crystal	space group	system	functional	surface energy [J/m^2]
Y2GaS	Cmcm	(111) surface	r2SCAN+rVV10	1.08
(01-12)-oriented LaYO₂ surface	No. 166	-	DFT (r2SCAN)	0.72